When La3ScGe3 (P-6m2) (at 1.5 GPa) is calculated with DFT-LDA (remark: doubtful), the DOS near E$_{F}$ (about ±0.2 eV) is 0.440 states/eV per atom.
When cubic TiN (Fm$\bar{3}$m) (using the InN cell parameters) is calculated with AM05, the DOS near E$_{F}$ (about ±0.2 eV) is 0.637 states/eV per atom and the mean magnitude of the group velocity on the Fermi surface is 5.134 10⁵ m/s.
We ran GGA-PBEsol on monoclinic Ga$_{3}$AlN$_{2}$P$_{2}$ (Cm) and found that its DOS near E$_{F}$ (about ±0.2 eV) is 0.085 states/eV per atom.
We ran PBEsol+SOC on rock-salt InP (Fm$\bar{3}$m) and found that its DOS near E$_{F}$ (about ±0.2 eV) is 0.548 states/eV per atom and its mean magnitude of the group velocity on the Fermi surface is 7.202 10⁵ m/s.
We ran DFT-LDA on NiAl (C2/m) and found that its DOS near E$_{F}$ (about ±0.2 eV) is 0.512 states/eV per atom.
When LuPtSn (P-62m) (+3% biaxial strain in the (0001) plane, other dimensions held) is calculated with r²SCAN, the DOS near E$_{F}$ (about ±0.2 eV) is 0.354 states/eV per atom, the strain energy is 30.16 meV atom⁻¹ and the average of the two in-plane principal stresses (tension taken as positive) is 7.375 GPa.
When a 2D form of FeS is calculated with WC, the DOS near E$_{F}$ (about ±0.2 eV) is 0.499 states/eV per atom.
We ran WC on NiAs-type AuSn and found that its DOS near E$_{F}$ (about ±0.2 eV) is 0.327 states/eV per atom and its mean magnitude of the group velocity on the Fermi surface is 11.44 10⁵ m/s.
When monoclinic TiPtNi$_{2}$Si$_{4}$ (Pm) (using the ZrPtNi$_{2}$Si$_{4}$ cell parameters) is calculated with GGA-PBE, the DOS near E$_{F}$ (about ±0.2 eV) is 0.420 states/eV per atom.
We ran GGA-PBE on γ′-WCo$_{3}$ and found that its DOS near E$_{F}$ (about ±0.2 eV) is 0.751 states/eV per atom, its mean magnitude of the group velocity on the Fermi surface is 2.337 10⁵ m/s, its spin polarisation in the vicinity of the Fermi level is -5.56 % and its largest single-site spin moment (m$_{max}$) is 0.226 μ_B.
When hexagonal CaCuP (P6$_{3}$/mmc) (+1.5% equibiaxial strain in (0001), other strain components zero) is calculated with GGA-PBEsol, the DOS near E$_{F}$ (about ±0.2 eV) is 0.065 states/eV per atom, the strain energy is 5.748 meV atom⁻¹ and the average of the two in-plane principal stresses (tension taken as positive) is 3.500 GPa.
When Hf4TiN5 (I4/mmm) (+0.5% biaxial strain in the (001) plane) is calculated with GGA-PBEsol, the DOS near E$_{F}$ (about ±0.2 eV) is 0.347 states/eV per atom, the strain energy is 1.124 meV atom⁻¹ and the average of the two in-plane principal stresses (tension taken as positive) is 3.322 GPa.
When MgAu (R-3m) is calculated with GGA-PBE (remark: doubtful: it relaxed to a cell whose proportions differ from the given one's by over 8%), the DOS near E$_{F}$ (about ±0.2 eV) is 0.347 states/eV per atom and the mean magnitude of the group velocity on the Fermi surface is 10.48 10⁵ m/s.
When monoclinic Hf$_{2}$WMoN$_{4}$ (C2/m) (at a pressure of 1.5 GPa) is calculated with r²SCAN, the DOS near E$_{F}$ (about ±0.2 eV) is 0.236 states/eV per atom.
When tetragonal TiTaW$_{2}$Mo$_{4}$ (P4/mmm) (+0.75% (001) biaxial strain) is calculated with GGA-PBEsol, the DOS near E$_{F}$ (about ±0.2 eV) is 0.579 states/eV per atom, the strain energy is 2.390 meV atom⁻¹ and the average of the two in-plane principal stresses (tension taken as positive) is 3.659 GPa.
When body-centered cubic Nb is calculated with r²SCAN, the DOS near E$_{F}$ (about ±0.2 eV) is 1.448 states/eV per atom and the mean magnitude of the group velocity on the Fermi surface is 5.837 10⁵ m/s.